First-principles data

Pd1 S4 Sn1 (space group C2/m) by rVV10 → energy of formation -0.41 eV per atom
Nb2InC MAX phase by LDA → density of states within about 0.2 eV of the Fermi level 0.433 states/eV per atom